Simulation summary

| Compound | System | Theory | Result |
|---|---|---|---|
| one Sb atom on free-standing monolayer 1H-MoS2 with Nb in place of one Mo | where it lands | r2SCAN+rVV10 | Bader charge of Sb 0.57 e; Hirshfeld moment of Sb 1.70 μB; net spin moment 2 μB; shortest Sb-S distance 2.44 Å |
| one Sb atom on substrate-free monolayer 1H-WSe2 with an isolated O_Se point defect in the top Se sublayer | adsorbed from below | r2SCAN+rVV10 | Bader charge of Sb 0.05 e; Hirshfeld moment of Sb 2.71 μB; net spin moment 3 μB; shortest Sb-Se distance 3.65 Å |